Computed values

Calculations on a neutral Te monovacancy (next to 3 Cd and 1 Zn) in ordered Cd0.5Zn0.5Te [P3m1, trigonal] (36-atom simulation cell) with r²SCAN yield an average outward relaxation of the first-neighbor shell around the defect of -0.369 Å and a maximum host-atom displacement Δr_max of 0.761 Å.
Calculations on a neutral N vacancy (site 5 of 5) in HfZr6C2N5 [P1] (28-atom cell, from the pure elements) with PET-OMat-S (machine-learned potential) yield an E_form of 3.38 eV.
In experiments on SiO2 (amorphous), the electron affinity is 0.9 eV (300 K, approximate). Calculations on the (110) face of rutile-type SiO2 (film 9.0 angstroms in thickness) with PBE+D3 yield an E_vac − E_CBM of 4.34 eV.
Calculations on the (110) face of Cd3Se2Te [Cmc21, orthorhombic] (film 4.3 angstroms in thickness) with GGA-PBEsol yield an E_vac − E_CBM of 3.61 eV.
With RPBE, we obtain for the (001) face of ordered Ge0.5Si0.5O2 [P21/c, monoclinic] (film 7.1 angstroms in thickness) an E_vac − E_VBM of 7.03 eV.
Calculations on a sheet of Pt3SSe5 [P31m] (2 layers) with GGA-PBE (remark: doubtful) yield an E_vac − E_VBM of 5.09 eV.
Calculations on Ga substituting for Al (next to 6 Al and 6 V) in TiV3Al2C2 [P3m1] (1 in 8) with r2SCAN+SOC yield a density of states within about 0.4 eV of the Fermi energy of 0.489 states/eV per atom.
Calculations on a neutral Si vacancy in CoNiSi4 [P4/mmm] (24-atom cell, from the pure elements) with vdW-DF (remark: doubtful: it includes the strain energy of another functional's geometry) yield an E_form of 1.14 eV.